Calculated properties

Calculations on Al<sub>3</sub>Sc (scandium trialuminide) [Pm-3m, cubic] (L12, pulled along [210], free to relax laterally and in shear) with r²SCAN yield a lateral strain normal to both the tensile axis and [001] at 15% elongation of -1.7 %, a lateral strain normal to both the tensile axis and [001] at 17.5% elongation of -1.7 %, a lateral strain normal to both the tensile axis and [001] at 18.8% elongation of -1.7 % and a lateral strain normal to both the tensile axis and [001] at 20% elongation of -1.3 %. With r²SCAN, we obtain for Al3 Ru2 [I4/mmm, tetragonal] (structure type Os<sub>2</sub>Al<sub>3</sub>, tensile axis ∥ [110], other σ<sub>ij</sub> = 0) (remark: past the first instability in r2SCAN) a lateral strain normal to both the tensile axis and [001] at 10% elongation of -1.6 %, a lateral strain normal to both the tensile axis and [001] at 12.5% elongation of -2.0 %, a lateral strain normal to both the tensile axis and [001] at 15% elongation of -2.4 %, a lateral strain normal to both the tensile axis and [001] at 17.5% elongation of -2.7 %, a lateral strain normal to both the tensile axis and [001] at 20% elongation of -3.0 % and a lateral strain normal to both the tensile axis and [001] at 22.5% elongation of -3.2 %. Calculations on MgAl<sub>2</sub>O<sub>4</sub> (magnesium aluminium oxide) [Fd-3m, cubic] (spinel, [111] tension, all other stress components relaxed) with r²SCAN yield a lateral strain normal to both the tensile axis and [1-10] at 1% elongation of -0.2 %, a lateral strain normal to both the tensile axis and [1-10] at 2.5% elongation of -0.5 %, a lateral strain normal to both the tensile axis and [1-10] at 5% elongation of -0.8 %, a lateral strain normal to both the tensile axis and [1-10] at 7.5% elongation of -1.2 %, a lateral strain normal to both the tensile axis and [1-10] at 10% elongation of -1.4 % and a lateral strain normal to both the tensile axis and [1-10] at 12.5% elongation of -1.6 %.